formula; space group; system; theory; remark; energy of formation [eV]
AgAuF₄ (silver tetrafluoroaurate); I4/mcm, No. 140; neutral vacancy on the Ag sublattice, 24-atom simulation cell, with respect to the elemental phases; PBEsol; -; 1.17
CNTi₂; R-3m, No. 166; neutral vacancy on the N sublattice, 28-atom simulation cell, with respect to the elemental phases; LDA; doubtful: it includes the strain energy of another functional's geometry; 3.10